First-principles data

With r²SCAN, we obtain for Mg2Ge2PSb3 (C2, no. 5) a volumetric mass density of 4.262 g/cc, a nearest-neighbor distance averaged over all atoms of 2.515 Å, a unit cell dimension a of 13.14 Å, a b of 6.320 Å, a cell parameter along the c axis of 6.200 Å and a lattice parameter β (conventional cell) of 116.7 degrees.

With PET-MAD-S 1.6 (machine-learned potential), we obtain for BiCdP (C2, no. 5) a B0 of 33 GPa.

With PBEsol, we obtain for ordered Mg0.5Cd0.5O (Pmmn, no. 59) a mean long-wavelength refractive index of 2.198.

With LDA, we obtain for ordered Ge0.125Si0.875C (R3m, no. 160) a calculated direct band gap of 2.964 eV.